Relaxed structures from a DFT study of the gas-phase ligand exchange Ni(CH2CHCH2)2 + Ga(CH3)3 → Ni(CH2CHCH2)(CH3) + Ga(CH2CHCH2)(CH3)2

They can include metastable forms and fragments. Learned potentials proposed many of the starting structures.

A free molecule (5 C, 1 Ga and 11 H atoms, singlet), relaxed in ωB97X-D3(BJ):
17
pbc="F F F"
Ga -0.555 -0.418 0.374
C -0.871 1.334 -0.52
H -1.286 1.191 -1.528
H -1.459 2.074 0.037
C 0.591 1.659 -0.541
H 0.954 2.334 0.246
C 1.506 1.085 -1.344
H 1.211 0.396 -2.144
H 2.57 1.319 -1.252
C -0.549 -2.028 -0.76
H -1.515 -2.551 -0.656
H -0.421 -1.781 -1.825
H 0.24 -2.737 -0.465
C -0.154 -0.458 2.301
H -1.046 -0.788 2.86
H 0.656 -1.167 2.533
H 0.128 0.535 2.684

The reactants' complex (9 C, 1 Ga, 19 H and 1 Ni atoms, singlet), relaxed in ωB97X-D3(BJ):
30
pbc="F F F"
Ni -0.166 -0.025 -1.225
C 0.431 -1.653 -2.264
H 0.423 -1.231 -3.276
H -0.029 -2.638 -2.16
C 1.401 -1.239 -1.334
H 1.573 -1.864 -0.449
C 1.828 0.109 -1.288
H 2.476 0.439 -0.475
H 1.922 0.678 -2.222
C -2.063 0.036 -1.907
H -2.785 -0.765 -1.731
H -1.877 0.285 -2.959
C -1.837 0.995 -0.902
H -2.302 0.843 0.078
C -0.735 1.878 -0.985
H -0.418 2.258 -1.965
H -0.495 2.518 -0.136
Ga 0.217 0.031 1.593
C -1.012 -1.504 1.303
H -2.07 -1.202 1.338
H -0.851 -2.055 0.366
H -0.838 -2.216 2.13
C -0.499 1.714 2.354
H 0.169 2.572 2.175
H -1.51 1.98 2.009
H -0.555 1.578 3.449
C 2.118 -0.329 2.024
H 2.158 -0.599 3.094
H 2.576 -1.16 1.466
H 2.751 0.564 1.9
